First-principles data

Task: estimate the r²SCAN result for an In-for-Zn substitution in zincblende zinc(II) selenide (q = +1) (remark: such values missed their lab check, which had only other elements).
Answer: Se 3d binding-energy shift from the defect-free crystal in the initial-state approximation (average of 4 atoms 2.6 Å from the defect center) 0.69 eV and Zn 2p binding-energy shift from the defect-free crystal in the initial-state approximation (average of 12 atoms 4.1 Å from the defect center) 0.39 eV